Calculated properties

When the initial uptake of dicarbonyl(cyclopentadienyl)(ethyl)ruthenium with no inhibitor on bare Ru(0001) surface relative to amorphous HfO2 with 6.7 OH nm⁻² (p_precursor = 10 Pa) is calculated with transition-state theory on r2SCAN+rVV10 (no better than guessing on published processes) (remark: this method missed its lab check on sticking probabilities; first steps on ideal surfaces, not a film's selectivity; one patch of a glass that a learned potential made; this approach missed its lab check on selectivity; uptake on HfO2 may be too high; uptake on Ru(0001) may be too high), the log10[uptake rate on Ru(0001) / uptake rate on HfO2] at 150 °C is 9.5, the log10[uptake rate on Ru(0001) / uptake rate on HfO2] at 250 °C is 8.8 and the log10[uptake rate on Ru(0001) / uptake rate on HfO2] at 350 °C is 8.3.